Computed values

## In-Ga-Zn oxide (amorphous, 1:1:2 metal atomic ratio), O atom (bonded to 2 In and 1 Ga; 3.24 Å from the defect) at an O vacancy holding two H (charge 0; as two H on metals; the missing O was bonded to 1 In, 1 Ga and 2 Zn; nearest metals In at 1.9 Å, Zn at 2.4 Å, Zn at 2.4 Å, Ga at 2.7 Å and Zn at 3.4 Å)
r²SCAN results
remark: not checked against measurements; a learned potential made the glass; includes a lasting rearrangement of the glass; with the core hole its sign may differ
initial-state oxygen 1s core-electron binding energy minus its mean value in the film without defects: 0.02 eV
initial-state ΔBE(O 1s) vs. the same atom without the defect: -0.08 eV

## gaseous Sr(iPrCp)2
PBE0-D3(BJ) results
shortest Sr-C distance, centre to ligand: 2.768 angstrom
longest Sr-C bond length, centre to ligand: 2.788 angstrom
q_IAO of the central Sr: 1.90 e
Q_Bader of the central Sr: 1.52 e

## a bilayer of α-In2Se3 (fourfold side up) on α-In2Se3 (fourfold side down) in AbBcA BaCcB stacking, at -4% biaxial strain, sites lettered from the bottom, anions in capitals
LDA results
remark: not checked against measurements; a layer's own planes slip at some shifts, so it may keep its form only by symmetry
calculated electronic band gap: 0.5 eV

## h-BN-like AlN with 33.3% Lu substitution on the cation sublattice, layers constrained to be planar, in-plane cell vectors of the wurtzite phase's (0001) plane scaled by +3% biaxial strain, one special quasi-random Al32Lu16N48 cell
r²SCAN results
remark: the same calculation in HSE06 missed its lab check
calculated electronic band gap (counting any defect levels): 1.8 eV

## GaN(0001) having three Ga–OH and one Ga–H2O per four top-layer Ga atoms, with 5.7 Ga–OH per nm² then converted to Ga–Cl, reaction OH(surface) + 1/2 Cl2(g) → Cl(surface) + 1/2 O2(g) + 1/2 H2(g), in-plane supercell area: 1.05 nm2
rev-vdW-DF2//r2SCAN+rVV10 results
remark: not checked against measurements; a rebuilt layer, which a real surface needn't reach; the polar slab has an unscreened field; the starting surface has a lower form
mean energy of reaction for building up this coverage from zero: 1.14 eV

## a-Si3N4 slab terminated by NH2 (4.3 nm⁻²) and NH (4.3 nm⁻²), reaction [C5H9O2]* + Hf(NMe2)4 → NMe2* + [C5H9O2]Hf(NMe2)3 (Hf(NMe2)4 = tetrakis(dimethylamido)hafnium) at a full inhibitor layer of pivalic acid (bound by tBuCOOH + NH2* → C5H9O2* + NH3; 3.4 per nm²), less one molecule per cell,, lateral cell area 1.16 nm², under 10 Pa of gas
transition-state theory on rev-vdW-DF2//r2SCAN+rVV10 results
remark: not checked against measurements; from a constrained structure, not a true saddle; its edge-sharing tetrahedra may be unusually reactive; one patch of a glass that a learned potential made; the slab has a lower form; with estimated vibrations
log10 of the rate constant from the adsorbed state in s⁻¹ at 250 °C: -28.1

## sinoite (Si2N2O), V_O-F_O complex, defect charge of +1
r²SCAN results
q_Bader(N) averaged over 2 atoms 2.5 Å from the defect center: -2.29 e
mean Bader charge on the 2 Si atoms in the lower-valued of 2 groups at 2.8 Å from the defect centre: 2.30 e
2-atom average QTAIM charge for the higher-valued of 2 kinds of Si site 2.8 Å from the defect centre: 3.10 e
q_Bader(N) averaged over 2 atoms 2.9 Å from the defect center: -2.30 e
q_Bader(N) averaged over 2 atoms 3.1 Å from the defect center: -2.30 e
q_Bader(N) averaged over 2 atoms 4.0 Å from the defect center: -2.29 e

## (111)-oriented polar orthorhombic Hf0.5Zr0.5O2 (space group Pca2_1) between short-circuited nitrogen-terminated MoN(0001) electrodes, ferroelectric: ordered alloy, 6 cation layers, single domain, electrodes: NiAs-type MoN strained to the ferroelectric, interfaces: abrupt, polarization reference: cubic fluorite
PBEsol with a finer k-mesh on r2SCAN+rVV10 geometries results
remark: the same calculation in r2SCAN+rVV10 missed its lab check; the electrode is strained by up to 5.4%; an electrode reconstructed; includes any change in the interface's bonding
electron barrier change ΔΦ_n upon polarization switching (away from the electrode minus toward it): 0.23 eV

## monoclinic HfO2 in P21/c, interstitial H next to interstitial N, net spin 1 μB at charge +1 and 0 μB at charge 0, in a metastable form at charge +1
r²SCAN results
remark: one charge is never the lowest (negative U); such barriers missed their lab check, and real ones can be far lower
classical e⁻ capture barrier (CCD curve crossing, q_initial = +1): 1.03 eV

## bare W(110), reaction HfCp(NMe2)3 → Hf(C5H5)(NMe2)2* + NMe2* (HfCp(NMe2)3 = (cyclopentadienyl)tris(dimethylamido)hafnium) at a full inhibitor layer of benzotriazole (bound by benzotriazole → C6H5N3*; 2.0 per nm²), 1.48 nm² cell
optB88-vdW//r2SCAN+rVV10 results
remark: not checked against measurements
ΔE_rxn (separated reactants → adsorbed products): 0.45 eV

## In-Ga-Zn oxide (amorphous, 3:1:1 metal atomic ratio), O atom (neighbours Zn at 2.18 Å (which has 5 O), In at 2.18 Å (5 O), In at 2.19 Å (6 O), In at 2.41 Å (5 O); 3.36 Å from the defect) at an O vacancy holding one H (charge -1; as H on metal; the missing O was bonded to 3 In and 1 Ga; nearest metals Ga at 1.4 Å, In at 2.0 Å, In at 2.5 Å, In at 3.6 Å and Ga at 3.9 Å)
LAK on r2SCAN geometries results
remark: such values missed their lab check; a learned potential made the glass; metals trap two of the electrons, and in HSE06 such forms are almost never as stable as charge +1
¹⁷O NMR quadrupolar coupling parameter C_Q: -2.68 MHz
electric-field-gradient (EFG) asymmetry η: 0.14

## loss of one O atom from adsorbed RuO4 to the Ru(10-15) surface, leaving RuO3* and O*, at an oxygen precoverage of 8.9 atoms per nm², periodic surface cell of 1.35 square nanometres
harmonic transition-state theory on optB88-vdW//rev-vdW-DF2 results
remark: the same calculation in rev-vdW-DF2 missed its lab check on clean surfaces' barriers; the barrier may be too high, as the path starts above the reactants' lowest state; the layer rearranges into a higher form than its reference, and a lower one may exist; the search may have missed a lower arrangement of the layer; the saddle is mainly another motion than the bond's breaking; may be too fast, as any rise to the separated fragments isn't counted
common logarithm of the reaction probability per surface collision from the gas phase at 300 °C, layer blocking not included: 0.0

## gaseous TiClBr3⁺, doublet, cation of: tribromochlorotitanium
ωB97X-D3(BJ) results
charge on the Ti atom from Hirshfeld population analysis (HPA): 0.46 e
charge on the Cl atom from Hirshfeld population analysis (HPA): 0.03 e
lowest Hirshfeld partial charge on any Br atom: 0.09 e
highest q_Hirshfeld among the Br atoms: 0.21 e
Ti Hirshfeld spin population: -0.03
Cl Hirshfeld spin population: 0.01

## zinc-blende SiGe in F-43m, cubic, diffusion of interstitial Au, an ordered alloy, path: the lowest for long-range travel, charge -1
r²SCAN results
remark: a rival form or path lies close; it may have changed its form; not checked against measurements
migration energy at +2% biaxial strain in the (001) plane for the most favorable orientation: 0.650 eV
activation energy for migration in the most favorable orientation, uniaxially stressed along [110] to +1% strain: 0.644 eV

## Cu2O(100) with 5.6 bridging OH per 100 Å² (model for the native oxide on copper), reaction [C5H7O2]* + Ru(tmm)(CO)3 → [C5H7O2]Ru(tmm)(CO)2* + CO (Ru(tmm)(CO)3 = tricarbonyl(trimethylenemethane)ruthenium) at a full inhibitor layer of acetylacetone (enol) (bound by Hacac + OH* → C5H7O2* + H2O; 2.8 per nm²), lateral cell area 1.43 nm², under 10 Pa of gas
transition-state theory on HSE06-D3(BJ)//r2SCAN+rVV10 results
remark: not checked against measurements; an unconfirmed saddle; the separated products may be too high; with estimated vibrations
log10 of the site-normalised net rate (s⁻¹) at 150 °C, parallel reactions not considered: -23.5
log10 of the site-normalised net rate (s⁻¹) at 250 °C, parallel reactions not considered: -19.3
log10 of the site-normalised net rate (s⁻¹) at 350 °C, parallel reactions not considered: -16.4

## HfF4 in the amorphous phase, reaction Hf(C2H5)* + F* + C2H6(g) → Hf(C2H5)2* + HF(g) at a top Hf atom (originally bonded to 6 F), in-plane supercell area: 1.39 nm2
RPBE//r2SCAN+rVV10 results
remark: not checked against measurements; one site of one small amorphous model
energy change on ligand uptake: 2.84 eV

## bare Rh(111), F atom (bonded to 3 Rh of the surface) of the adsorbed product of the step MoF6 → MoF5* + F*, coverage 1.01 per nm²
r2SCAN+rVV10 results
remark: the product may have lower forms
min. F-Rh bond length (to surface): 2.20 angstrom
d_max(F–Rh) to the surface: 2.25 angstrom
z − z(top heavy atom of the adsorbate-free surface): 1.6 angstrom

## an isolated pair of neutral Se and Br atoms, lowest electronic state found, relative to the separate atoms
scalar-relativistic MP2 results
remark: not checked against measurements
pair potential V(r) at r = 0.6 Å: 1076.8 eV
pair potential V(r) at r = 0.7 Å: 596.6 eV
pair potential V(r) at r = 0.8 Å: 352.2 eV
pair potential V(r) at r = 0.9 Å: 220.4 eV
pair potential V(r) at r = 1 Å: 143.2 eV
pair potential V(r) at r = 1.1 Å: 94.22 eV

## non-crystalline InGaZnO4, O atom (neighbours Zn at 1.90 Å (which has 3 O), Zn at 2.00 Å (4 O), Zn at 2.01 Å (4 O), In at 2.18 Å (6 O)), no defects, quench #8, broadening = 1 eV, energy calibrated to expt. ZnO peak
r2SCAN with a full core hole results
remark: not checked against measurements; a learned potential made the glass
O K-edge absorption cross section at the 1st of 3 peaks: 0.99 Mb
O K-edge absorption cross section at the 2nd of 3 peaks: 1.04 Mb
photoabsorption cross-section σ at the 3rd of 3 O K-edge peaks: 0.40 Mb

## gas-phase ion-pair formation e⁻ + Ga(OiPr) → Ga⁺ + OiPr⁻ + e⁻
ωB97M-V//ωB97X-D3(BJ) results
remark: not checked against measurements
0 K thermochemical limit for the reaction: 8.29 eV

## gas-phase reaction Nb(OEt)5 + H2O → Nb(OH)(OEt)4 + EtOH
PBE0-D3(BJ) results
remark: not checked against measurements; the saddle lies below the separated products; the reactants first form a complex; the barrier from the reactants' complex may be much higher
enthalpy of activation at 298 K (one step, relative to separated reactants): -19.1 kJ mol⁻¹
entropy of the transition state relative to the separated reactants at 298 K and 1 bar, single step: -169 J/(mol K)

## C in Fd-3m, N on C's site, charge -1, no free-carrier scattering, 1e20 defects/cm³
PBEsol (partly with r2SCAN force constants) + T-matrix and Boltzmann transport results
remark: the same calculation in r2SCAN missed its lab check on dopants that give free carriers; from a small supercell, whose images affect the defect strongly
mean inverse phonon lifetime at 4 THz from defect-induced force-constant changes alone: 0.21 ns⁻¹
mean inverse phonon lifetime at 6 THz from defect-induced force-constant changes alone: 1.2 ns⁻¹
mean inverse phonon lifetime at 8 THz from defect-induced force-constant changes alone: 4.8 ns⁻¹
mean inverse phonon lifetime at 12 THz from defect-induced force-constant changes alone: 45 ns⁻¹
mean inverse phonon lifetime at 16 THz from defect-induced force-constant changes alone: 110 ns⁻¹
mean inverse phonon lifetime at 24 THz from defect-induced force-constant changes alone: 62 ns⁻¹

## Ti-site co-substituted BaTiO3 perovskite (1 Y + 1 Nb, 8-f.u. cell), single-domain Cm phase, lowest-energy configuration sampled, clamped at its stress-free lattice, 0 K, pseudocubic axes ordered a ≤ b ≤ c
r2SCAN+rVV10 with PBEsol's Born charges and ε∞ results
remark: this method missed its lab check; seems to include a switch that may be irreversible; the cell is polar, so this may be a frozen ferroelectric's response
dielectric constant along b between fields of ±1 MV/cm: 97.8
induced dipole moment per unit volume along b at 1 MV/cm (dielectrically stiffer sense): 3.25 μC/cm²
energy stored per unit volume in a 1 MV/cm field along the stiffer of the ±b directions: 1.56 J/cm³
electric-field-induced polarisation under 1 MV/cm in the more polarisable sense of the b axis: 13.88 μC/cm²
W_st (1 MV/cm, E ∥ b, softer sense): 6.15 J/cm³

## gaseous HNiPr2, name: diisopropylamine
ωB97X-D3(BJ) results
zero-point energy: 5.629 eV